Relaxed structures from a DFT study of the Al vacancy at the perfect basal screw dislocation in AlN (P63mc)

They can include metastable forms and reference structures, such as a clean host or a free molecule. Learned potentials proposed many of the starting structures, and made any amorphous part.

The defect in the dipole's cell (Al287N288, charge +1, net moment 2 μB), relaxed in r2SCAN:
575
Lattice="16.2484 -14.9327 1.5532 16.1962 14.9327 -1.5536 0 0 12.4276" pbc="T T T"
Al 10.132 7.772 -0.654
N 22.722 7.213 -0.612
Al 22.71 5.331 -0.53
N 11.923 7.193 -0.461
Al 20.927 7.791 -0.461
Al 11.99 10.189 -0.468
N 20.931 4.71 -0.372
Al 11.94 5.286 -0.407
N 17.335 7.178 -0.367
Al 15.542 7.761 -0.369
N 15.545 9.657 -0.367
N 20.937 9.683 -0.441
Al 20.907 2.812 -0.252
N 15.544 4.685 -0.295
Al 17.335 5.282 -0.302
Al 17.339 10.253 -0.35
N 17.335 12.149 -0.27
N 11.924 2.198 -0.182
Al 15.533 2.788 -0.155
Al 15.548 12.736 -0.243
N 17.325 2.198 -0.15
Al 17.347 0.299 0.042
Al 22.75 0.34 0.039
Al 30.889 0.297 -0.027
N 15.561 -0.294 0.091
N 20.97 -0.282 0.06
Al 11.956 0.294 0.148
Al 15.557 -2.194 0.242
N 3.772 2.204 0.193
Al 20.954 -2.184 0.281
Al 29.083 2.822 0.289
N 11.961 -2.795 0.359
N 22.751 -2.761 0.443
N 10.2 -0.302 0.352
Al 22.74 -4.672 0.527
Al 10.178 -2.186 0.515
Al 7.44 2.793 0.507
N 7.436 4.693 0.559
N 10.16 -5.259 0.66
Al 25.437 5.328 0.745
N 26.387 -5.204 0.845
N 25.394 2.217 0.835
Al 26.368 -2.715 0.855
Al 9.219 5.282 0.923
N 9.21 7.199 0.887
Al 23.636 7.799 0.92
Al 6.536 -4.656 0.956
N 6.525 -2.758 0.979
N 23.638 4.759 1.019
Al 23.6 2.899 1.088
N 20.029 7.19 1.107
Al 12.85 7.747 1.106
N 12.863 9.642 1.096
Al 20.031 10.265 1.129
N 28.18 -2.818 1.2
Al 4.736 -2.189 1.19
N 9.175 2.195 1.218
N 12.847 4.694 1.172
Al 14.643 5.274 1.241
Al 20.025 5.296 1.183
N 14.64 7.17 1.183
Al 18.234 7.771 1.18
N 18.239 9.665 1.194
Al 14.66 10.236 1.194
Al 6.485 0.332 1.316
N 20.017 2.204 1.336
N 18.237 4.693 1.258
N 14.654 12.13 1.29
Al 18.239 12.742 1.293
N 4.725 -0.293 1.391
N 14.624 2.197 1.413
Al 12.837 2.796 1.355
Al 18.224 2.795 1.381
N 31.806 -0.298 1.492
Al 1.143 0.305 1.493
N 18.258 -0.291 1.614
Al 14.648 0.295 1.625
Al 20.045 0.308 1.582
Al 28.342 0.363 1.606
N 14.655 -12.737 1.744
Al 18.24 -12.132 1.725
N 12.871 -0.299 1.716
N 23.667 -0.265 1.71
N 14.657 -2.788 1.815
N 20.047 -2.781 1.839
Al 18.252 -2.192 1.779
Al 4.679 2.808 1.784
N 18.248 -10.235 1.859
Al 14.665 -9.641 1.904
Al 20.04 -9.641 1.922
N 14.654 -7.751 1.94
Al 18.246 -7.162 1.923
N 18.251 -5.267 1.894
Al 14.655 -4.682 1.917
Al 20.044 -4.68 1.935
Al 12.866 -2.195 1.881
Al 9.222 0.279 1.897
N 6.438 2.187 1.934
N 28.179 2.236 1.86
N 12.871 -10.228 2.014
N 20.041 -7.748 1.987
Al 12.861 -7.158 2.031
N 12.863 -5.27 2.022
Al 23.676 -2.168 2.004
N 23.643 -5.293 2.113
N 9.238 -2.768 2.117
Al 6.496 5.262 2.102
N 9.234 -7.723 2.248
Al 23.641 -7.192 2.179
Al 9.248 -4.666 2.229
Al 25.047 0.899 2.177
Al 26.447 2.954 2.218
N 26.388 4.792 2.27
Al 25.416 -4.767 2.412
N 25.423 -2.852 2.406
N 26.602 -0.149 2.402
N 7.451 -5.239 2.49
Al 7.457 -2.177 2.522
N 10.152 4.694 2.523
N 22.724 7.208 2.498
Al 10.134 7.751 2.468
Al 22.717 5.322 2.591
N 11.929 7.178 2.647
Al 20.929 7.789 2.646
Al 11.958 10.207 2.644
N 3.83 -2.774 2.744
N 7.504 -0.281 2.726
N 22.708 2.176 2.719
N 20.936 4.702 2.736
Al 11.942 5.279 2.701
N 17.335 7.176 2.739
Al 15.543 7.757 2.74
N 15.551 9.65 2.744
N 20.938 9.682 2.667
Al 29.129 -2.204 2.808
Al 10.148 2.803 2.757
N 15.54 4.686 2.81
Al 17.331 5.282 2.802
Al 17.344 10.25 2.758
N 17.346 12.144 2.836
N 11.924 2.197 2.923
N 17.316 2.197 2.95
Al 15.527 2.789 2.949
Al 20.916 2.801 2.856
Al 15.562 12.73 2.87
N 2.044 -0.292 3.018
Al 3.821 0.315 2.995
N 29.217 -0.312 3.082
Al 17.331 0.298 3.14
Al 30.966 0.3 3.096
N 15.55 -0.296 3.193
N 20.927 -0.302 3.186
N 17.347 -12.731 3.263
Al 15.565 -12.132 3.307
N 17.347 -2.786 3.342
Al 15.554 -2.194 3.348
Al 11.956 0.293 3.254
Al 22.698 0.271 3.255
N 3.777 2.205 3.302
N 15.558 -10.24 3.444
Al 17.352 -9.645 3.423
Al 17.347 -4.681 3.439
Al 20.943 -2.204 3.395
Al 29.093 2.794 3.436
N 20.947 -10.229 3.475
N 17.347 -7.752 3.473
Al 15.552 -7.163 3.492
N 15.554 -5.271 3.474
N 20.953 -5.27 3.508
N 11.961 -2.797 3.467
N 10.201 -0.303 3.458
Al 11.99 -9.608 3.6
N 11.96 -7.73 3.605
Al 20.948 -7.17 3.554
Al 11.958 -4.687 3.586
Al 22.738 -4.67 3.644
N 22.746 -2.764 3.551
Al 10.178 -2.188 3.622
N 26.687 -0.505 3.639
Al 7.438 2.788 3.614
N 22.741 -7.773 3.716
N 25.39 2.229 3.651
N 7.434 4.685 3.666
Al 10.155 -7.155 3.787
N 10.16 -5.259 3.773
Al 25.429 5.293 3.863
N 26.392 -5.272 3.966
Al 26.388 -2.405 3.992
Al 9.218 5.27 4.032
N 9.208 7.173 4
Al 23.637 7.794 4.029
Al 6.535 -4.653 4.066
N 6.526 -2.757 4.089
N 23.634 4.709 4.126
Al 23.634 2.808 4.199
N 20.026 7.191 4.21
Al 12.847 7.748 4.213
N 12.859 9.637 4.197
Al 20.031 10.263 4.238
N 28.196 -2.826 4.302
Al 4.737 -2.19 4.3
N 9.176 2.191 4.324
N 12.847 4.688 4.28
Al 14.642 5.273 4.349
Al 20.017 5.298 4.283
N 14.64 7.168 4.292
Al 18.232 7.771 4.287
N 18.239 9.664 4.304
Al 14.654 10.232 4.299
Al 6.486 0.329 4.426
N 19.992 2.201 4.432
N 18.228 4.695 4.362
N 14.663 12.121 4.392
Al 18.24 12.74 4.404
N 4.726 -0.294 4.502
N 14.624 2.195 4.52
Al 12.837 2.792 4.463
Al 18.206 2.798 4.481
N 31.847 -0.307 4.61
Al 1.166 0.305 4.609
N 18.215 -0.3 4.715
Al 14.645 0.294 4.732
Al 19.98 0.306 4.68
Al 28.26 0.272 4.679
Al 18.246 -12.13 4.836
N 12.87 -0.301 4.823
N 14.676 -12.735 4.859
N 14.655 -2.789 4.923
N 20.033 -2.796 4.946
Al 18.24 -2.199 4.886
N 23.679 -0.282 4.874
Al 4.682 2.808 4.894
N 18.25 -10.235 4.969
Al 14.665 -9.65 5.021
Al 20.042 -9.642 5.03
Al 18.245 -7.165 5.032
N 18.246 -5.272 5.002
Al 14.654 -4.683 5.028
Al 20.039 -4.69 5.043
Al 12.864 -2.196 4.989
Al 9.223 0.277 5.004
N 28.112 2.144 4.955
N 6.438 2.184 5.043
N 12.869 -10.252 5.13
N 14.651 -7.758 5.051
N 20.041 -7.75 5.094
N 12.862 -5.273 5.138
Al 23.671 -2.16 5.126
Al 12.86 -7.162 5.154
N 23.663 -5.286 5.216
N 9.238 -2.768 5.226
Al 26.309 2.719 5.242
Al 6.498 5.265 5.207
Al 23.654 -7.185 5.288
Al 9.248 -4.666 5.338
N 9.23 -7.744 5.364
N 26.347 4.637 5.364
Al 25.447 -4.711 5.503
N 25.439 -2.811 5.509
N 7.452 -5.242 5.597
Al 7.457 -2.178 5.631
N 10.154 4.683 5.631
N 22.721 7.197 5.599
Al 10.13 7.754 5.569
Al 22.708 5.304 5.68
Al 11.95 10.213 5.744
N 7.505 -0.282 5.836
N 22.637 2.211 5.813
N 20.913 4.717 5.839
Al 11.941 5.275 5.807
N 11.927 7.171 5.753
N 17.334 7.177 5.847
Al 15.541 7.758 5.848
Al 20.928 7.784 5.752
N 20.938 9.678 5.775
N 3.831 -2.776 5.853
Al 29.128 -2.221 5.915
Al 10.15 2.797 5.864
N 15.539 4.684 5.917
Al 17.329 5.283 5.91
N 15.548 9.65 5.853
Al 17.338 10.252 5.865
N 17.338 12.146 5.945
N 11.926 2.193 6.032
Al 20.873 2.826 5.952
Al 15.55 12.731 5.973
N 2.049 -0.295 6.137
N 29.211 -0.338 6.126
Al 3.823 0.314 6.108
N 17.315 2.197 6.06
Al 15.525 2.788 6.057
Al 22.562 0.323 6.2
Al 30.942 0.294 6.178
N 15.543 -0.298 6.304
N 20.844 -0.312 6.265
Al 17.322 0.297 6.254
N 17.354 -12.731 6.374
Al 15.569 -12.134 6.426
Al 11.957 0.291 6.362
N 3.779 2.205 6.412
Al 17.352 -9.647 6.533
Al 17.344 -4.684 6.547
N 17.341 -2.788 6.452
Al 15.55 -2.196 6.457
Al 20.934 -2.213 6.495
Al 29.034 2.766 6.534
N 15.56 -10.243 6.557
N 20.949 -10.228 6.583
N 17.346 -7.754 6.582
Al 15.55 -7.17 6.602
N 15.552 -5.276 6.582
N 20.951 -5.278 6.614
N 11.96 -2.797 6.576
N 10.201 -0.303 6.566
Al 11.939 -9.671 6.709
N 11.938 -7.772 6.712
Al 20.948 -7.174 6.661
Al 11.955 -4.687 6.696
Al 22.742 -4.684 6.742
N 22.729 -2.795 6.658
Al 10.178 -2.187 6.731
Al 25.06 0.355 6.719
Al 7.438 2.787 6.72
N 22.744 -7.769 6.822
N 7.434 4.682 6.771
Al 10.148 -7.163 6.894
N 10.159 -5.267 6.881
N 26.623 -0.424 6.923
N 25.315 2.218 6.866
Al 25.426 5.245 6.953
N 26.391 -5.279 7.064
Al 26.438 -2.225 7.099
Al 9.218 5.264 7.135
N 9.207 7.162 7.102
Al 23.64 7.777 7.129
Al 6.536 -4.658 7.174
N 6.526 -2.76 7.198
N 23.614 4.717 7.228
Al 23.563 2.835 7.295
N 20.024 7.195 7.321
Al 12.848 7.744 7.313
N 12.858 9.628 7.301
Al 20.029 10.263 7.344
N 28.214 -2.844 7.411
Al 4.736 -2.191 7.409
N 9.177 2.193 7.434
N 12.848 4.686 7.388
Al 20.013 5.304 7.394
N 14.641 7.165 7.4
Al 18.23 7.773 7.395
N 18.236 9.667 7.412
Al 14.644 10.237 7.403
Al 6.486 0.33 7.536
N 19.991 2.205 7.545
N 18.226 4.696 7.471
Al 14.643 5.272 7.457
N 14.648 12.131 7.502
Al 18.232 12.741 7.51
N 4.727 -0.295 7.614
N 14.626 2.195 7.63
Al 12.838 2.791 7.571
Al 18.205 2.799 7.593
N 31.814 -0.304 7.713
Al 28.16 0.242 7.668
Al 1.141 0.303 7.715
N 18.214 -0.298 7.83
N 23.607 -0.271 7.766
Al 14.647 0.294 7.845
Al 19.98 0.308 7.794
Al 18.247 -12.132 7.948
N 12.87 -0.3 7.933
N 14.644 -12.738 7.955
N 14.653 -2.792 8.033
Al 18.237 -2.198 7.994
Al 4.682 2.807 8.003
N 18.25 -10.236 8.078
Al 14.646 -9.663 8.125
Al 20.042 -9.643 8.138
Al 18.244 -7.166 8.139
N 18.246 -5.272 8.109
Al 14.65 -4.688 8.135
Al 20.039 -4.688 8.147
N 20.029 -2.793 8.055
Al 12.864 -2.196 8.098
Al 9.224 0.279 8.111
N 28.089 2.151 8.074
N 12.85 -10.273 8.231
N 14.643 -7.767 8.157
N 20.04 -7.751 8.202
N 12.858 -5.286 8.241
Al 23.682 -2.177 8.193
N 6.439 2.185 8.152
Al 12.848 -7.181 8.254
N 23.675 -5.278 8.321
N 9.238 -2.77 8.332
Al 6.497 5.264 8.31
Al 23.662 -7.18 8.392
Al 9.247 -4.668 8.444
Al 26.306 2.723 8.407
N 9.234 -7.778 8.463
N 26.332 4.635 8.491
Al 25.464 -4.671 8.581
N 25.463 -2.762 8.626
N 7.455 -5.254 8.702
Al 7.458 -2.178 8.738
N 10.152 4.691 8.742
N 22.722 7.202 8.707
Al 10.133 7.743 8.657
Al 22.708 5.315 8.786
Al 11.949 10.204 8.839
N 7.507 -0.282 8.944
N 22.667 2.222 8.929
N 20.919 4.714 8.946
Al 11.943 5.275 8.914
N 11.929 7.171 8.859
Al 20.928 7.787 8.859
N 20.938 9.681 8.881
N 3.825 -2.776 8.96
Al 29.104 -2.219 9.006
Al 10.149 2.802 8.973
N 15.541 4.684 9.026
Al 17.331 5.283 9.019
N 17.333 7.178 8.955
Al 15.54 7.76 8.953
N 15.543 9.656 8.958
Al 17.334 10.255 8.972
N 11.926 2.197 9.141
Al 20.886 2.82 9.061
N 17.326 12.152 9.054
Al 15.534 12.735 9.078
N 2.033 -0.294 9.243
N 29.111 -0.323 9.218
Al 3.812 0.313 9.214
N 17.32 2.198 9.173
Al 15.529 2.788 9.167
Al 22.665 0.335 9.258
Al 30.876 0.29 9.268
N 15.551 -0.297 9.416
N 20.914 -0.295 9.352
Al 17.333 0.298 9.37
N 17.34 -12.732 9.477
Al 15.548 -12.141 9.523
Al 11.958 0.294 9.471
N 3.773 2.203 9.516
Al 17.345 -9.649 9.638
N 17.345 -2.785 9.564
Al 15.552 -2.196 9.566
Al 20.944 -2.197 9.589
Al 29.03 2.779 9.623
N 15.552 -10.247 9.66
N 20.949 -10.229 9.691
N 17.343 -7.755 9.688
Al 15.547 -7.172 9.705
N 15.553 -5.277 9.688
N 20.95 -5.274 9.717
Al 17.346 -4.682 9.654
N 11.96 -2.8 9.683
N 22.737 -2.784 9.742
N 10.202 -0.301 9.674
Al 11.93 -9.68 9.812
N 11.935 -7.78 9.818
Al 20.947 -7.172 9.765
Al 11.954 -4.692 9.799
Al 22.738 -4.683 9.831
Al 10.178 -2.185 9.837
Al 7.44 2.793 9.828
N 22.742 -7.77 9.921
N 7.436 4.692 9.879
Al 10.146 -7.174 9.993
N 10.157 -5.274 9.984
N 26.39 -5.293 10.15
N 25.339 2.237 10.097
Al 25.43 5.263 10.07
Al 9.22 5.28 10.245
N 9.209 7.194 10.214
Al 23.641 7.785 10.237
Al 6.537 -4.661 10.278
N 6.525 -2.762 10.302
Al 26.43 -2.235 10.254
N 23.619 4.735 10.339
Al 23.566 2.863 10.419
N 20.027 7.193 10.428
Al 12.85 7.743 10.416
N 12.858 9.632 10.409
Al 20.029 10.265 10.45
N 28.208 -2.856 10.52
Al 4.736 -2.191 10.513
Al 25.18 0.457 10.512
N 9.176 2.196 10.541
N 12.848 4.693 10.498
Al 20.02 5.301 10.503
N 14.641 7.167 10.506
Al 18.232 7.773 10.501
N 18.236 9.668 10.515
Al 14.647 10.244 10.508
N 26.609 -0.477 10.64
Al 6.484 0.333 10.639
N 18.234 4.694 10.579
Al 14.645 5.272 10.564
N 14.628 12.145 10.616
Al 18.232 12.743 10.613
N 4.725 -0.294 10.716
N 14.626 2.197 10.738
N 20.013 2.204 10.657
Al 12.838 2.795 10.68
Al 18.221 2.795 10.703
N 31.769 -0.298 10.816
Al 1.118 0.301 10.817
Al 28.208 0.289 10.829
N 18.255 -0.292 10.937
N 23.573 -0.293 10.894
Al 20.041 0.306 10.901
Al 18.24 -12.134 11.049
N 12.872 -0.299 11.04
Al 14.649 0.296 10.952
N 14.631 -12.74 11.06
N 14.655 -2.79 11.139
Al 18.252 -2.192 11.1
Al 4.679 2.807 11.107
N 18.248 -10.237 11.182
Al 14.645 -9.658 11.228
Al 20.04 -9.643 11.243
Al 18.246 -7.163 11.243
N 18.252 -5.267 11.215
Al 14.651 -4.686 11.239
N 20.049 -2.778 11.162
Al 12.865 -2.195 11.203
Al 9.222 0.28 11.218
N 28.121 2.194 11.199
N 12.849 -10.259 11.337
N 14.644 -7.763 11.263
N 20.041 -7.749 11.308
N 12.859 -5.283 11.344
Al 20.046 -4.678 11.254
Al 23.654 -2.199 11.294
N 6.438 2.189 11.256
Al 12.849 -7.177 11.355
N 23.637 -5.294 11.425
N 9.238 -2.768 11.437
Al 6.495 5.263 11.42
Al 23.643 -7.192 11.496
Al 9.248 -4.666 11.547
N 9.235 -7.766 11.573
Al 25.42 -4.759 11.64
Al 26.347 2.779 11.605
N 26.345 4.676 11.618
N 25.406 -2.866 11.71
N 7.455 -5.249 11.809
Al 7.457 -2.177 11.842
N 10.152 4.697 11.847
N 7.505 -0.281 12.047
N 3.825 -2.774 12.065
Al 29.085 -2.2 12.105
N 22.703 2.226 12.051
Al 10.149 2.806 12.079
N 2.03 -0.292 12.338
Al 3.812 0.314 12.314
N 29.08 -0.299 12.412
N 17.336 -12.734 12.581
Al 15.55 -12.141 12.619
Al 17.347 -9.647 12.741
N 17.352 -2.781 12.667
N 15.554 -10.246 12.762
N 20.947 -10.229 12.796
N 17.346 -7.752 12.793
Al 15.552 -7.164 12.808
N 15.557 -5.27 12.792
N 20.954 -5.267 12.827
Al 17.35 -4.678 12.759
Al 11.945 -9.654 12.918
N 11.94 -7.759 12.926
Al 20.946 -7.168 12.873
Al 11.957 -4.684 12.902
N 22.739 -7.772 13.032
Al 10.151 -7.152 13.096
